Calculated properties

According to LAK on r2SCAN geometries, an O atom (bonded to 1 In and 2 Ga; 2.83 Å from the defect) at an O vacancy (charge 0; the missing O was bonded to 3 In and 1 Ga; nearest metals In at 2.0 Å, Ga at 2.0 Å, In at 2.2 Å, In at 2.5 Å and Zn at 3.5 Å) in amorphous InGaZnO4 of low density (4.75 g/cm³) (remark: such values missed their lab check; a learned potential made the glass) has a ¹⁷O NMR quadrupolar coupling parameter C_Q of 3.97 MHz.